First-principles data

| Compound | Symmetry | Method | Calculated band gap [eV] |
|---|---|---|---|
| rhombohedral ScHO2 | R-3m, rhombohedral | r2SCAN+D3(BJ) | 4.52 |